DFT results

Calculations on (cyclopentadienyl)indium adsorbed on a full inhibitor layer of aniline (bound by aniline → C6H6N* + ½ H2; 4.5 per nm²), less one molecule per cell, on TiN(100) (clean surface) (supercell area of 1.78 nm²) with r2SCAN+rVV10 (remark: its electronic state is in doubt) yield a nearest-neighbor distance from the molecule's In to inhibitor C of 3.68 Å, a vertical distance of the precursor's In above the undisturbed layer's highest heavy atom of 1.7 Å and a total Bader charge of the adsorbed molecule of 0.01 e.